At the r²SCAN+rVV10 level, amorphous Zn65Ga35 oxide (remark: a learned potential made the glass; this method failed its lab check; its conductivities tend to be low) shows a Allen-Feldman thermal conductivity at 300 K of 0.781 W/(m K) and a thermal diffusivity at 300 K of 0.295 mm²/s.

According to r²SCAN+rVV10, amorphous In47Ga30Sn23 oxide (remark: a learned potential made the glass; this method failed its lab check; its conductivities tend to be low) has a Allen-Feldman thermal conductivity at 300 K of 0.808 W/(m K) and a thermal diffusivity at 300 K of 0.322 mm²/s.

At the r²SCAN+rVV10 level, amorphous Sb42Se58 (remark: a learned potential made the glass; this method failed its lab check; its conductivities tend to be low) shows a Allen-Feldman thermal conductivity at 300 K of 0.180 W/(m K) and a thermal diffusivity at 300 K of 0.138 mm²/s.

According to r²SCAN+rVV10, amorphous Ga50In27Sn23 oxide (remark: a learned potential made the glass; this method failed its lab check; its conductivities tend to be low) has a Allen-Feldman thermal conductivity at 300 K of 0.836 W/(m K) and a thermal diffusivity at 300 K of 0.328 mm²/s.

At the r²SCAN+rVV10 level, Ti–Ta–Ba–O glass (14.9 at.% Ti, 12.6 at.% Ta, 5.6 at.% Ba and 66.9 at.% O) (remark: a learned potential made the glass; this method failed its lab check; its conductivities tend to be low) shows a Allen-Feldman thermal conductivity at 300 K of 0.702 W/(m K) and a thermal diffusivity at 300 K of 0.312 mm²/s.

At the r²SCAN+rVV10 level, La–Zr–O–N glass (39.2 at.% La, 4.4 at.% Zr, 34.4 at.% O and 22 at.% N) (remark: a learned potential made the glass; this method failed its lab check; its conductivities tend to be low) shows a Allen-Feldman thermal conductivity at 300 K of 0.681 W/(m K) and a thermal diffusivity at 300 K of 0.355 mm²/s.

According to r²SCAN+rVV10, In–Zn–Ge–O glass (18.3 at.% In, 13 at.% Zn, 9.4 at.% Ge and 59.3 at.% O) (remark: a learned potential made the glass; this method failed its lab check; its conductivities tend to be low) has a Allen-Feldman thermal conductivity at 300 K of 0.708 W/(m K) and a thermal diffusivity at 300 K of 0.286 mm²/s.

At the r²SCAN+rVV10 level, Al–La–Mg–O–N glass (25.8 at.% Al, 14.2 at.% La, 3 at.% Mg, 45 at.% O and 12 at.% N) (remark: a learned potential made the glass; this method failed its lab check; its conductivities tend to be low) shows a Allen-Feldman thermal conductivity at 300 K of 0.881 W/(m K) and a thermal diffusivity at 300 K of 0.400 mm²/s.